Relaxed structures from a DFT study of interstitial He at the Si core of the basal 30° Shockley partial in SiC (P63mc)

They can include metastable forms and reference structures, such as a clean host or a free molecule. Learned potentials proposed many of the starting structures, and made any amorphous part.

The defect in the dipole's cell (C448HeSi448, charge -2), relaxed in r2SCAN:
897
Lattice="19.1785 -20.1684 -0.681 18.2296 20.1684 0.7312 0 0 12.3107" pbc="T T T"
Si 11.866 0.265 0.044
Si 20.813 -2.201 0.132
C 15.394 -0.331 0.085
C 17.271 -17.957 0.194
Si 20.836 -17.332 0.195
C 20.896 -5.354 0.242
Si 19.104 -4.731 0.23
C 19.049 -2.836 0.159
C 24.429 -2.8 0.183
Si 15.49 -2.22 0.194
Si 26.206 -2.136 0.189
C 15.555 -15.434 0.293
C 20.891 -15.441 0.253
Si 19.117 -14.813 0.266
C 19.147 -12.913 0.302
C 24.507 -12.925 0.322
Si 15.591 -12.292 0.334
Si 20.931 -12.292 0.301
C 15.594 -10.405 0.33
C 20.935 -10.398 0.307
Si 17.371 -9.775 0.307
Si 22.716 -9.764 0.327
C 17.362 -7.88 0.286
C 22.706 -7.861 0.318
Si 15.583 -7.263 0.3
Si 20.918 -7.246 0.285
C 15.562 -5.377 0.273
Si 13.781 -4.758 0.312
Si 24.473 -4.697 0.278
C 13.742 -2.865 0.276
Si 10.248 -2.317 0.335
C 13.81 -12.905 0.373
C 10.258 -10.393 0.43
C 26.29 -10.401 0.386
Si 12.039 -9.777 0.379
C 12.033 -7.894 0.358
Si 10.253 -7.287 0.418
Si 26.285 -7.211 0.392
C 10.249 -5.415 0.421
C 26.28 -5.3 0.358
Si 28.072 -9.767 0.452
C 28.067 -7.855 0.477
Si 8.478 -4.785 0.494
Si 29.896 -4.698 0.545
C 8.486 -2.908 0.532
C 31.673 -5.351 0.598
C 29.939 -2.801 0.608
Si 4.997 -2.22 0.647
Si 8.663 0.25 0.587
C 3.22 -2.847 0.663
Si 31.754 -2.19 0.694
C 5.074 -0.328 0.743
C 31.876 -0.298 0.844
Si 3.325 0.316 0.772
Si 35.423 0.325 0.839
Si 30.138 0.346 0.921
C 3.427 2.203 0.871
Si 7.049 2.787 0.933
C 8.848 2.116 0.984
C 30.2 2.242 1.029
Si 33.742 2.845 0.967
C 7.092 4.686 0.997
Si 5.304 5.336 0.967
Si 7.114 7.86 1.046
Si 28.48 2.974 1.137
Si 10.696 5.296 1.122
Si 32.022 5.37 1.077
C 10.692 7.212 1.128
C 28.49 4.829 1.164
Si 26.711 5.418 1.241
C 26.71 7.296 1.234
Si 12.473 7.852 1.208
Si 28.491 7.901 1.177
C 12.466 9.753 1.216
Si 24.927 10.398 1.228
C 24.928 12.278 1.222
Si 12.473 12.923 1.248
C 24.99 2.25 1.304
Si 12.521 2.785 1.349
C 12.498 4.684 1.257
C 23.179 4.752 1.32
Si 16.076 5.348 1.326
Si 21.403 5.371 1.341
C 16.053 7.245 1.284
C 21.384 7.263 1.309
Si 17.828 7.875 1.304
Si 23.155 7.895 1.285
C 17.819 9.763 1.291
C 23.15 9.774 1.266
Si 14.249 10.389 1.261
Si 19.597 10.398 1.291
C 14.253 12.289 1.281
C 19.603 12.29 1.297
Si 17.827 12.915 1.306
Si 23.158 12.908 1.268
C 17.853 14.803 1.338
C 23.174 14.789 1.298
Si 16.082 15.438 1.338
Si 21.409 15.431 1.334
Si 25.047 0.346 1.406
C 14.339 2.189 1.417
C 19.703 2.215 1.424
Si 17.915 2.836 1.423
Si 23.22 2.864 1.365
C 17.864 4.725 1.357
C 16.133 17.332 1.401
Si 17.923 17.966 1.416
C 23.32 -0.3 1.509
Si 19.802 0.32 1.531
C 18.003 19.858 1.494
C 18.056 -0.323 1.573
Si 14.45 0.298 1.598
C 19.932 -17.959 1.719
Si 18.168 -17.329 1.741
C 16.393 -2.848 1.733
C 21.725 -2.825 1.694
Si 18.148 -2.212 1.686
Si 23.494 -2.182 1.685
C 12.663 -0.353 1.692
C 18.219 -15.439 1.799
Si 16.451 -14.81 1.831
Si 21.795 -14.818 1.801
C 21.825 -12.915 1.838
Si 18.258 -12.294 1.844
C 18.262 -10.402 1.845
Si 20.041 -9.77 1.842
C 14.694 -7.882 1.849
C 20.031 -7.872 1.826
Si 18.248 -7.255 1.818
C 18.225 -5.366 1.781
C 23.581 -5.335 1.819
Si 16.441 -4.741 1.794
Si 21.781 -4.72 1.775
C 27.205 -2.724 1.808
Si 12.828 -2.235 1.807
C 16.477 -12.914 1.865
Si 12.929 -12.28 1.921
Si 23.611 -12.295 1.858
C 12.929 -10.4 1.911
C 23.612 -10.395 1.872
Si 14.704 -9.775 1.871
Si 25.395 -9.76 1.916
C 25.388 -7.846 1.92
Si 12.913 -7.268 1.884
Si 23.598 -7.231 1.861
C 12.894 -5.381 1.868
Si 11.113 -4.759 1.943
Si 27.191 -4.654 1.902
C 11.067 -2.834 1.949
Si 9.366 -9.777 1.977
C 9.362 -7.901 1.962
Si 7.589 -7.277 2.021
Si 28.966 -7.223 2.034
C 7.597 -5.403 2.043
C 28.976 -5.317 2.053
Si 5.837 -4.75 2.103
Si 7.664 -2.258 2.114
Si 29.049 -2.155 2.148
Si 32.582 -4.722 2.161
C 5.875 -2.858 2.16
C 32.633 -2.826 2.23
Si 2.348 -2.206 2.213
C 7.825 -0.368 2.191
Si 34.433 -2.199 2.267
C 2.42 -0.315 2.289
Si 0.667 0.323 2.314
Si 6.023 0.291 2.272
Si 27.613 0.548 2.252
C 34.52 -0.307 2.367
Si 32.762 0.332 2.407
C 6.127 2.176 2.44
Si 4.344 2.82 2.427
C 29.248 -0.286 2.466
C 32.844 2.218 2.501
C 4.398 4.714 2.49
Si 9.779 2.728 2.613
Si 31.092 2.858 2.572
C 9.792 4.647 2.626
C 31.125 4.748 2.621
Si 8 5.309 2.561
C 8.012 7.223 2.591
C 27.615 2.36 2.69
Si 29.373 5.413 2.698
C 29.379 7.292 2.709
Si 9.794 7.849 2.657
C 9.789 9.757 2.681
Si 11.57 10.393 2.746
Si 25.852 2.913 2.814
C 25.825 4.788 2.796
Si 13.394 5.328 2.798
Si 24.055 5.393 2.843
C 13.377 7.23 2.762
C 18.722 7.253 2.85
C 24.044 7.279 2.821
Si 15.154 7.865 2.811
Si 20.494 7.883 2.846
Si 25.82 7.9 2.779
C 15.145 9.758 2.806
C 20.486 9.768 2.829
C 25.816 9.775 2.76
Si 16.926 10.394 2.828
Si 22.263 10.401 2.809
C 11.57 12.3 2.772
C 16.932 12.289 2.84
C 22.267 12.288 2.809
Si 15.153 12.916 2.829
Si 20.495 12.915 2.837
C 26.012 -0.255 2.921
C 11.607 2.135 2.89
C 22.355 2.228 2.926
Si 15.237 2.823 2.946
Si 20.576 2.846 2.949
C 15.191 4.713 2.865
C 20.527 4.735 2.892
Si 18.745 5.359 2.888
C 15.178 14.806 2.862
C 20.517 14.799 2.868
Si 18.749 15.436 2.886
C 18.795 17.328 2.944
Si 22.441 0.334 3.038
C 17.036 2.205 2.971
C 15.402 -0.335 3.13
C 20.695 -0.313 3.09
Si 17.147 0.309 3.087
C 19.049 -2.835 3.24
Si 20.812 -2.201 3.213
C 17.27 -17.957 3.27
Si 20.837 -17.333 3.27
C 20.892 -15.441 3.33
Si 19.117 -14.813 3.343
C 15.563 -5.378 3.347
C 20.895 -5.354 3.322
Si 19.104 -4.731 3.309
C 13.743 -2.869 3.333
C 24.442 -2.79 3.258
Si 15.491 -2.224 3.259
Si 26.226 -2.113 3.26
Si 11.79 0.255 3.292
C 15.555 -15.435 3.369
C 19.147 -12.914 3.379
C 24.505 -12.922 3.4
Si 15.591 -12.292 3.41
Si 20.931 -12.293 3.378
C 15.594 -10.405 3.405
C 20.935 -10.398 3.384
Si 17.371 -9.775 3.384
Si 22.716 -9.764 3.404
C 12.033 -7.895 3.435
C 17.362 -7.88 3.362
C 22.706 -7.862 3.396
Si 15.583 -7.264 3.378
Si 20.918 -7.246 3.363
C 26.283 -5.297 3.434
Si 13.782 -4.76 3.385
Si 24.478 -4.691 3.355
C 13.811 -12.906 3.45
C 10.257 -10.392 3.508
C 26.29 -10.401 3.464
Si 12.038 -9.778 3.455
Si 28.072 -9.767 3.529
Si 10.253 -7.288 3.486
Si 26.286 -7.21 3.469
C 10.247 -5.418 3.491
C 28.067 -7.854 3.554
Si 8.475 -4.791 3.583
Si 29.894 -4.696 3.628
C 8.474 -2.919 3.643
Si 10.228 -2.316 3.596
C 31.672 -5.351 3.676
C 3.22 -2.846 3.734
C 29.936 -2.799 3.699
Si 4.998 -2.219 3.716
Si 31.75 -2.186 3.778
C 5.082 -0.327 3.787
Si 3.328 0.316 3.83
Si 8.591 0.264 3.836
C 31.858 -0.296 3.939
Si 35.424 0.325 3.916
C 3.429 2.202 3.945
Si 30.104 0.351 4.029
Si 7.034 2.803 4.019
Si 33.741 2.845 4.043
Si 5.301 5.341 4.045
C 8.813 2.139 4.08
C 30.202 2.237 4.117
C 7.085 4.697 4.076
Si 7.114 7.86 4.124
C 10.217 -0.507 4.156
Si 28.475 2.924 4.23
C 28.483 4.798 4.247
Si 10.698 5.297 4.197
Si 32.022 5.369 4.154
C 10.693 7.213 4.204
He 27.561 0.56 4.26
C 12.503 4.688 4.328
Si 26.712 5.409 4.319
C 26.711 7.291 4.311
Si 12.473 7.852 4.285
Si 28.49 7.902 4.254
C 12.466 9.753 4.294
C 23.15 9.774 4.343
Si 14.249 10.39 4.338
Si 24.928 10.398 4.305
C 24.929 12.28 4.299
Si 12.472 12.924 4.326
Si 23.158 12.908 4.343
C 25.005 2.257 4.385
Si 12.534 2.795 4.42
Si 23.229 2.863 4.443
C 17.864 4.724 4.435
C 23.183 4.751 4.398
Si 16.075 5.346 4.404
Si 21.406 5.37 4.418
C 16.053 7.244 4.362
C 21.385 7.262 4.387
Si 17.828 7.874 4.382
Si 23.156 7.894 4.362
C 17.819 9.763 4.369
Si 19.597 10.398 4.369
C 14.253 12.29 4.358
C 19.603 12.29 4.375
Si 17.827 12.915 4.384
C 17.853 14.802 4.416
C 23.174 14.79 4.371
Si 16.082 15.438 4.416
Si 21.409 15.431 4.41
Si 25.105 0.364 4.474
C 14.355 2.19 4.489
C 19.702 2.214 4.503
Si 17.913 2.834 4.501
C 16.133 17.332 4.477
Si 17.923 17.966 4.493
C 23.359 -0.292 4.581
Si 19.795 0.319 4.611
C 18.004 19.858 4.572
C 12.847 -0.369 4.749
C 18.04 -0.321 4.653
Si 14.535 0.297 4.66
C 19.935 -17.96 4.796
Si 18.169 -17.33 4.818
C 16.383 -2.844 4.812
C 21.732 -2.821 4.77
Si 18.142 -2.21 4.765
Si 23.504 -2.177 4.759
C 18.219 -15.439 4.876
Si 16.45 -14.81 4.909
Si 21.792 -14.814 4.88
C 16.476 -12.913 4.943
C 21.823 -12.913 4.916
Si 18.257 -12.293 4.922
Si 23.61 -12.295 4.937
C 18.262 -10.402 4.922
Si 14.709 -9.78 4.949
Si 20.04 -9.77 4.92
C 14.705 -7.895 4.926
C 20.03 -7.872 4.904
Si 18.246 -7.255 4.896
Si 23.598 -7.23 4.938
C 12.927 -5.42 4.945
C 18.222 -5.365 4.859
C 23.583 -5.334 4.894
Si 16.436 -4.739 4.872
Si 21.784 -4.718 4.852
C 27.199 -2.72 4.891
Si 12.873 -2.262 4.881
Si 12.929 -12.279 4.998
C 12.93 -10.398 4.988
C 23.613 -10.395 4.95
Si 25.396 -9.759 4.993
C 9.365 -7.893 5.04
C 25.389 -7.845 4.998
Si 12.93 -7.288 4.962
Si 11.153 -4.838 5.017
Si 27.19 -4.65 4.98
C 11.167 -3.009 5.019
Si 9.367 -9.773 5.055
Si 7.588 -7.279 5.1
Si 28.965 -7.223 5.112
C 7.589 -5.407 5.124
C 28.974 -5.319 5.131
Si 5.828 -4.756 5.181
Si 32.584 -4.724 5.238
C 5.843 -2.871 5.239
Si 7.601 -2.25 5.195
Si 29.032 -2.14 5.24
C 32.638 -2.83 5.306
Si 2.354 -2.206 5.29
Si 34.436 -2.199 5.344
C 7.614 -0.359 5.29
C 2.438 -0.314 5.366
C 34.529 -0.307 5.441
Si 0.675 0.321 5.391
Si 5.927 0.306 5.363
Si 32.777 0.333 5.478
C 6.103 2.189 5.52
Si 4.333 2.832 5.506
C 29.192 -0.264 5.578
C 32.848 2.219 5.578
Si 31.098 2.861 5.649
C 4.391 4.722 5.568
Si 8.002 5.31 5.638
Si 9.797 2.741 5.682
C 9.798 4.654 5.702
C 31.128 4.75 5.698
C 8.012 7.223 5.669
Si 9.794 7.849 5.734
C 27.601 2.364 5.804
Si 29.375 5.415 5.768
C 13.375 7.228 5.841
C 29.38 7.293 5.782
C 9.789 9.756 5.758
C 25.817 9.777 5.837
Si 11.57 10.393 5.823
C 11.569 12.3 5.849
C 10.243 -0.516 5.895
C 11.637 2.153 5.949
Si 25.846 2.921 5.903
C 15.189 4.712 5.946
C 25.823 4.792 5.878
Si 13.392 5.325 5.879
Si 24.054 5.396 5.922
C 18.722 7.253 5.927
C 24.044 7.281 5.899
Si 15.154 7.864 5.889
Si 20.495 7.882 5.923
Si 25.821 7.901 5.856
C 15.144 9.757 5.883
C 20.487 9.768 5.906
Si 16.926 10.393 5.905
Si 22.263 10.401 5.886
C 16.932 12.289 5.918
C 22.268 12.29 5.887
Si 15.153 12.915 5.907
Si 20.496 12.915 5.914
C 15.18 14.805 5.939
C 20.518 14.8 5.945
C 25.965 -0.275 6.038
C 22.361 2.228 6.003
Si 15.233 2.822 6.026
Si 20.579 2.846 6.025
C 20.528 4.734 5.969
Si 18.746 5.359 5.965
Si 18.75 15.437 5.964
C 18.798 17.329 6.021
Si 22.457 0.335 6.11
C 17.033 2.205 6.052
C 15.394 -0.331 6.241
C 20.706 -0.312 6.162
Si 11.866 0.265 6.199
Si 17.143 0.311 6.184
Si 27.61 0.553 6.24
C 17.271 -17.957 6.348
Si 20.836 -17.333 6.35
C 19.051 -2.835 6.315
C 24.433 -2.798 6.338
Si 15.49 -2.22 6.349
Si 20.817 -2.2 6.288
Si 26.212 -2.131 6.348
C 15.555 -15.434 6.447
C 20.891 -15.441 6.408
Si 19.117 -14.813 6.421
C 17.362 -7.88 6.442
Si 20.919 -7.245 6.44
C 15.562 -5.377 6.428
C 20.897 -5.353 6.398
Si 19.105 -4.73 6.385
Si 24.475 -4.694 6.433
C 13.742 -2.865 6.431
C 13.81 -12.905 6.528
C 19.147 -12.914 6.457
C 24.507 -12.925 6.477
Si 15.591 -12.292 6.489
Si 20.931 -12.292 6.456
C 15.594 -10.405 6.485
C 20.935 -10.397 6.462
C 26.29 -10.401 6.542
Si 12.039 -9.777 6.535
Si 17.371 -9.775 6.462
Si 22.716 -9.763 6.482
C 12.033 -7.894 6.513
C 22.707 -7.86 6.474
Si 15.583 -7.263 6.456
Si 26.286 -7.209 6.547
C 26.282 -5.296 6.513
Si 13.781 -4.757 6.467
Si 10.248 -2.317 6.49
C 10.258 -10.393 6.585
Si 28.072 -9.767 6.607
C 28.067 -7.854 6.632
Si 10.253 -7.287 6.573
C 10.249 -5.415 6.576
Si 8.478 -4.785 6.649
Si 29.898 -4.7 6.703
C 8.486 -2.908 6.688
Si 8.663 0.25 6.743
C 31.675 -5.353 6.754
C 3.219 -2.847 6.818
C 29.946 -2.808 6.77
Si 4.997 -2.22 6.802
Si 31.76 -2.192 6.852
C 5.074 -0.328 6.898
Si 3.324 0.316 6.928
C 31.897 -0.301 7.007
Si 35.424 0.325 6.994
C 3.427 2.203 7.026
Si 30.167 0.342 7.094
C 8.848 2.116 7.139
Si 7.049 2.787 7.088
Si 33.743 2.845 7.121
Si 5.304 5.336 7.122
C 30.209 2.242 7.195
C 7.092 4.686 7.152
Si 32.022 5.37 7.232
Si 7.114 7.86 7.202
Si 28.489 2.975 7.311
C 28.493 4.83 7.326
Si 10.696 5.296 7.278
C 10.692 7.212 7.283
Si 28.492 7.901 7.332
C 12.498 4.684 7.412
Si 26.714 5.417 7.398
C 16.053 7.244 7.439
C 26.711 7.295 7.389
Si 12.473 7.852 7.363
Si 23.156 7.894 7.44
C 12.466 9.753 7.371
C 17.819 9.763 7.446
C 23.15 9.774 7.421
Si 14.249 10.389 7.416
Si 19.597 10.398 7.446
Si 24.928 10.397 7.383
C 14.254 12.289 7.436
C 24.928 12.278 7.377
Si 12.473 12.923 7.403
Si 23.158 12.908 7.423
C 24.998 2.252 7.471
Si 12.521 2.785 7.504
Si 23.224 2.864 7.524
C 17.865 4.725 7.511
C 23.182 4.751 7.476
Si 16.076 5.348 7.481
Si 21.405 5.37 7.497
C 21.385 7.262 7.465
Si 17.828 7.875 7.459
C 19.603 12.29 7.452
Si 17.828 12.915 7.462
C 17.853 14.803 7.493
C 23.174 14.789 7.454
Si 16.082 15.438 7.494
Si 21.409 15.431 7.49
Si 25.078 0.353 7.585
C 14.339 2.189 7.572
C 19.704 2.215 7.578
Si 17.916 2.836 7.578
C 16.133 17.332 7.556
Si 17.923 17.966 7.571
C 18.004 19.858 7.648
C 18.057 -0.323 7.727
C 23.344 -0.297 7.676
Si 19.804 0.32 7.686
C 21.73 -2.823 7.85
Si 18.149 -2.211 7.841
Si 23.502 -2.181 7.842
C 12.662 -0.353 7.847
Si 14.45 0.298 7.753
C 19.933 -17.959 7.875
Si 18.169 -17.329 7.896
C 18.225 -5.366 7.936
Si 16.441 -4.741 7.949
Si 21.782 -4.718 7.931
C 16.393 -2.848 7.888
C 18.219 -15.439 7.954
Si 16.451 -14.81 7.986
Si 21.795 -14.818 7.957
C 16.477 -12.914 8.02
C 21.825 -12.915 7.994
Si 18.258 -12.293 8
Si 23.61 -12.295 8.014
C 18.262 -10.402 8
C 23.612 -10.395 8.027
Si 14.705 -9.774 8.027
Si 20.041 -9.77 7.998
C 14.695 -7.882 8.004
C 20.031 -7.872 7.981
Si 12.913 -7.268 8.04
Si 18.248 -7.255 7.973
Si 23.598 -7.23 8.016
C 12.894 -5.381 8.023
C 23.582 -5.333 7.974
C 27.209 -2.719 7.971
Si 12.828 -2.235 7.962
Si 12.93 -12.278 8.076
C 12.93 -10.398 8.066
Si 9.366 -9.777 8.132
Si 25.395 -9.76 8.071
C 9.362 -7.901 8.117
C 25.389 -7.846 8.075
Si 11.113 -4.759 8.098
Si 27.193 -4.652 8.059
C 11.067 -2.834 8.104
Si 7.589 -7.277 8.176
Si 28.966 -7.224 8.19
C 7.597 -5.402 8.199
C 28.976 -5.32 8.208
Si 5.837 -4.75 8.258
Si 32.584 -4.723 8.317
C 5.875 -2.858 8.315
Si 7.663 -2.258 8.269
Si 29.058 -2.158 8.307
C 7.825 -0.368 8.346
C 32.636 -2.829 8.388
Si 2.348 -2.206 8.368
Si 34.436 -2.199 8.424
C 2.42 -0.315 8.444
Si 6.023 0.291 8.427
C 34.529 -0.307 8.525
Si 0.668 0.323 8.469
Si 27.641 0.552 8.547
C 29.283 -0.294 8.635
Si 32.775 0.332 8.567
C 6.127 2.175 8.595
Si 4.343 2.82 8.582
C 4.397 4.714 8.645
C 32.851 2.219 8.658
Si 31.101 2.862 8.731
Si 8 5.309 8.716
C 8.012 7.223 8.746
Si 9.779 2.728 8.769
C 9.792 4.647 8.781
C 31.129 4.752 8.777
Si 9.794 7.849 8.812
C 9.789 9.756 8.836
C 27.621 2.376 8.874
Si 29.377 5.419 8.855
C 13.377 7.23 8.917
C 29.381 7.297 8.864
Si 25.82 7.901 8.934
C 25.816 9.775 8.915
Si 11.57 10.392 8.901
C 11.57 12.299 8.927
C 11.607 2.135 9.045
Si 25.852 2.919 8.982
C 15.191 4.713 9.02
C 20.526 4.735 9.047
C 25.827 4.791 8.954
Si 13.394 5.328 8.953
Si 18.745 5.359 9.043
Si 24.055 5.395 9
C 18.721 7.254 9.005
C 24.044 7.28 8.977
Si 15.154 7.865 8.966
Si 20.494 7.883 9.001
C 15.145 9.757 8.961
C 20.486 9.768 8.984
Si 16.926 10.393 8.983
Si 22.263 10.401 8.964
C 16.932 12.289 8.996
C 22.267 12.288 8.964
Si 15.153 12.915 8.985
Si 20.495 12.915 8.992
C 15.18 14.805 9.018
C 20.517 14.799 9.023
Si 18.749 15.436 9.041
C 26.046 -0.249 9.146
C 17.035 2.205 9.125
C 22.352 2.229 9.08
Si 15.236 2.823 9.1
Si 20.574 2.847 9.103
C 18.795 17.328 9.099
C 20.695 -0.312 9.243
Si 17.146 0.309 9.241
Si 22.442 0.335 9.194
C 15.402 -0.335 9.284
C 17.273 -17.957 9.427
Si 20.837 -17.333 9.426
C 19.049 -2.835 9.395
C 24.447 -2.787 9.416
Si 15.49 -2.223 9.414
Si 20.813 -2.2 9.367
Si 26.236 -2.118 9.435
Si 11.79 0.255 9.448
C 15.557 -15.434 9.525
C 20.891 -15.441 9.485
Si 19.117 -14.813 9.498
C 19.147 -12.914 9.534
Si 20.931 -12.293 9.533
C 20.935 -10.398 9.54
Si 17.372 -9.775 9.539
C 17.362 -7.88 9.518
Si 15.583 -7.263 9.533
Si 20.918 -7.246 9.518
C 15.563 -5.377 9.502
C 20.896 -5.354 9.477
Si 13.782 -4.76 9.54
Si 19.104 -4.73 9.464
Si 24.48 -4.69 9.51
C 13.742 -2.869 9.488
C 13.812 -12.904 9.606
C 24.504 -12.923 9.555
Si 15.592 -12.292 9.566
C 15.595 -10.404 9.56
C 26.29 -10.402 9.619
Si 12.039 -9.777 9.611
Si 22.716 -9.764 9.56
C 12.033 -7.894 9.59
C 22.706 -7.862 9.551
Si 10.253 -7.288 9.641
Si 26.286 -7.211 9.624
C 10.247 -5.418 9.646
C 26.283 -5.299 9.589
C 10.258 -10.39 9.663
Si 28.072 -9.768 9.685
C 28.067 -7.855 9.71
Si 8.475 -4.791 9.738
C 31.674 -5.353 9.832
Si 29.896 -4.701 9.783
C 8.474 -2.919 9.798
Si 10.228 -2.316 9.751
C 3.22 -2.846 9.889
C 29.94 -2.807 9.854
Si 4.998 -2.219 9.871
Si 31.753 -2.186 9.934
C 5.082 -0.327 9.942
Si 3.328 0.316 9.985
Si 8.591 0.264 9.991
C 31.869 -0.295 10.096
Si 35.428 0.325 10.074
C 3.429 2.202 10.1
Si 30.116 0.355 10.173
C 8.813 2.139 10.236
Si 7.034 2.803 10.174
Si 33.745 2.846 10.2
C 7.085 4.697 10.232
Si 5.301 5.341 10.2
C 10.217 -0.507 10.312
C 30.208 2.242 10.272
Si 32.025 5.372 10.31
Si 7.113 7.86 10.279
Si 28.482 2.937 10.388
C 28.489 4.81 10.403
Si 10.698 5.297 10.352
C 10.693 7.212 10.359
Si 12.473 7.852 10.44
Si 28.492 7.905 10.41
C 12.466 9.753 10.449
C 24.991 2.261 10.54
C 12.503 4.688 10.483
Si 26.716 5.414 10.475
C 16.052 7.244 10.517
C 21.384 7.264 10.542
C 26.712 7.295 10.467
Si 17.828 7.874 10.537
Si 23.155 7.895 10.517
C 17.819 9.763 10.524
C 23.15 9.775 10.498
Si 14.249 10.389 10.494
Si 19.597 10.398 10.524
Si 24.928 10.399 10.46
C 14.254 12.289 10.514
C 19.603 12.29 10.531
C 24.929 12.28 10.454
Si 12.473 12.922 10.481
Si 17.828 12.915 10.54
Si 23.158 12.909 10.499
C 23.174 14.79 10.527
Si 25.099 0.368 10.642
C 14.356 2.191 10.644
Si 12.534 2.795 10.575
Si 23.22 2.866 10.598
C 17.863 4.724 10.59
C 23.18 4.753 10.553
Si 16.074 5.347 10.559
Si 21.404 5.372 10.573
C 17.853 14.802 10.572
Si 16.082 15.438 10.572
Si 21.409 15.431 10.565
C 16.135 17.331 10.634
Si 17.924 17.966 10.65
C 23.351 -0.29 10.735
C 19.699 2.214 10.657
Si 17.912 2.834 10.656
C 18.006 19.858 10.729
C 18.037 -0.322 10.807
Si 14.534 0.297 10.815
Si 19.791 0.319 10.764
C 21.731 -2.821 10.925
Si 18.141 -2.21 10.919
Si 23.503 -2.174 10.914
C 12.847 -0.369 10.904
C 19.936 -17.96 10.953
Si 18.17 -17.33 10.975
C 18.22 -15.439 11.032
Si 21.792 -14.814 11.035
C 18.222 -5.365 11.014
C 23.582 -5.334 11.049
Si 16.436 -4.739 11.027
Si 21.783 -4.717 11.007
C 16.382 -2.844 10.967
C 27.199 -2.733 11.049
Si 12.873 -2.262 11.036
Si 16.451 -14.81 11.065
C 16.476 -12.913 11.099
C 21.823 -12.913 11.072
Si 18.258 -12.293 11.077
Si 23.61 -12.295 11.092
C 12.93 -10.397 11.144
C 18.262 -10.402 11.078
C 23.612 -10.395 11.106
Si 14.71 -9.78 11.104
Si 20.04 -9.77 11.075
Si 25.395 -9.76 11.149
C 14.706 -7.895 11.081
C 20.03 -7.872 11.059
Si 12.93 -7.288 11.117
Si 18.246 -7.255 11.051
Si 23.598 -7.231 11.093
C 12.927 -5.42 11.1
Si 27.19 -4.658 11.137
Si 12.93 -12.277 11.154
Si 9.367 -9.773 11.21
C 9.365 -7.892 11.196
C 25.389 -7.846 11.153
Si 11.153 -4.838 11.173
C 11.167 -3.009 11.174
Si 7.588 -7.279 11.256
Si 28.965 -7.225 11.267
C 7.589 -5.407 11.279
C 28.974 -5.322 11.286
Si 5.828 -4.756 11.336
Si 32.584 -4.724 11.393
C 5.843 -2.871 11.394
Si 2.355 -2.206 11.446
Si 7.601 -2.25 11.351
Si 29.026 -2.148 11.38
C 7.614 -0.359 11.446
C 32.638 -2.83 11.463
Si 34.436 -2.199 11.5
C 2.439 -0.314 11.522
Si 0.676 0.321 11.547
Si 5.927 0.306 11.518
C 34.529 -0.307 11.599
Si 32.777 0.334 11.634
C 29.167 -0.265 11.673
C 6.103 2.189 11.676
C 32.851 2.22 11.734
Si 4.333 2.832 11.662
C 4.391 4.722 11.723
Si 9.797 2.741 11.837
Si 31.101 2.864 11.803
Si 8.002 5.309 11.793
C 8.012 7.223 11.824
C 27.589 2.38 11.925
C 9.798 4.654 11.858
C 31.129 4.752 11.853
Si 29.377 5.421 11.923
C 29.382 7.298 11.938
Si 9.794 7.848 11.89
C 9.789 9.756 11.914
Si 25.834 2.929 12.049
C 25.82 4.798 12.032
Si 13.392 5.325 12.034
C 13.375 7.228 11.996
Si 15.154 7.864 12.044
Si 25.82 7.902 12.011
C 15.144 9.757 12.039
C 25.817 9.778 11.992
Si 11.57 10.392 11.979
Si 22.263 10.402 12.042
C 11.57 12.299 12.005
C 22.268 12.29 12.042
C 10.243 -0.516 12.051
C 11.637 2.153 12.104
C 15.189 4.712 12.101
C 20.526 4.735 12.124
Si 18.745 5.359 12.121
Si 24.051 5.399 12.077
C 18.722 7.254 12.083
C 24.043 7.283 12.054
Si 20.494 7.883 12.079
C 20.487 9.769 12.062
Si 16.926 10.393 12.061
C 16.932 12.289 12.073
Si 15.153 12.915 12.062
Si 20.496 12.915 12.07
C 15.18 14.805 12.095
C 20.518 14.8 12.101
Si 18.75 15.437 12.119
C 25.937 -0.287 12.176
C 17.033 2.205 12.208
C 22.352 2.229 12.156
Si 15.233 2.822 12.181
Si 20.574 2.847 12.18
C 18.799 17.329 12.177
C 20.696 -0.313 12.314
Si 17.142 0.31 12.339
Si 22.442 0.335 12.259
Si 27.586 0.556 12.254
